Calculated properties

Calculations on the reaction [C6H4N3]* + Hf(NMe2)4 → NMe2* + [C6H4N3]Hf(NMe2)3 (Hf(NMe2)4 = tetrakis(dimethylamido)hafnium) at a full inhibitor layer of benzotriazole (bound by benzotriazole + OH* → C6H4N3* + H2O; 2.1 per nm²), less one molecule per cell, on amorphous SiO2 surface with an OH density of 4.1 nm⁻² (1.45 nm² supercell, gas pressure 10 Pa) with transition-state theory on ωB97M-V//r2SCAN+rVV10 (remark: not checked against measurements; one patch of a glass that a learned potential made; the reference layer relaxed to a lower form; the slab has a lower form; with estimated vibrations) yield an activation energy from the local Arrhenius slope for gaseous product desorption at 250 °C of 1.42 eV and a decadic logarithm of the rate constant for release of the gaseous product from the surface in s⁻¹ at 250 °C of 6.0.